First-principles data

crystal & space group & method & bulk modulus [GPa] \\
\hline
BaIr$_2$GeP & I4mm, tetragonal & r2SCAN meta-GGA & 95 \\
CaY$_3$Pt$_2$ & Pmc2$_1$, orthorhombic & r2SCAN meta-GGA & 67 \\
V$_6$MoSi & Pm$\bar{3}$, cubic & r2SCAN meta-GGA & 206 \\
Co$_3$S$_8$ & R$\bar{3}$, rhombohedral & r2SCAN meta-GGA & 101 \\
NiPt$_5$ & P4/mmm, tetragonal & r2SCAN meta-GGA & 255 \\
Mg$_3$Ti$_2$O$_7$ & Cmc2$_1$, orthorhombic & r2SCAN meta-GGA & 170 \\
TiVRh & Cmmm, orthorhombic & r2SCAN meta-GGA & 171 \\
C$_2$H$_2$KN$_9$ & P2$_1$/c, monoclinic & r²SCAN+rVV10 & 22 \\
NiRh3Zn4 & P4/mmm & r2SCAN meta-GGA & 189 \\
Heusler ScPt$_2$Al & - & r2SCAN meta-GGA & 169 \\
AgCuS$_6$ & C2/m, monoclinic & r²SCAN+rVV10 & 25 \\
MoRu$_3$ & Pmm2, orthorhombic & r2SCAN meta-GGA & 318 \\
Sc$_2$CoGaSe & P4/nmm, tetragonal & r2SCAN meta-GGA & 88 \\
Na$_2$MnP$_2$O$_7$ (sodium manganese pyrophosphate) & P$\bar{1}$, triclinic & r²SCAN+U & 49 \\
EuFe$_2$P$_2$ & I4/mmm, tetragonal & r2SCAN meta-GGA & 68 \\
Ti$_4$TaB$_6$ & Cmmm, orthorhombic & r2SCAN meta-GGA & 240 \\